ThSrNa₂S₄ (space group P2/m) by HSE06 hybrid DFT => calculated band gap 3.20 eV
V₂KRbCl₈ (space group R3̄) by HSE06 hybrid DFT => calculated band gap 3.58 eV
queitite (Pb₄Zn₂Si₃O₁₅S) by HSE06 hybrid DFT => calculated band gap 4.78 eV
Ga₅Zn₂Hf (space group C2/m) by r2SCAN meta-GGA => calculated band gap 0.00 eV
Cr3Fe3SiAs2 (space group P-62m) by HSE06 hybrid DFT => calculated band gap 0.00 eV
AgPdMgCa (space group F4̄3m) by r2SCAN meta-GGA => calculated band gap 0.00 eV
IrCdRbCl₆ (space group P312) by HSE06 hybrid DFT => calculated band gap 3.84 eV
Al₂Cu₅Sc (space group P4/mmm) by r2SCAN meta-GGA => calculated band gap 0.00 eV
Ho₂DyRb₃S₆ (space group C2/m) by HSE06 hybrid DFT (remark: 4f levels left out) => calculated band gap 3.20 eV
PaPdF₆ (space group P1̄) by HSE06 hybrid DFT => calculated band gap 1.95 eV
Ti₃ZrSb₂P₂ (space group P3m1) by r2SCAN meta-GGA => calculated band gap 0.00 eV
Ba2Cu2SbAs (space group P-6m2) by r2SCAN+rVV10 => calculated band gap 0.00 eV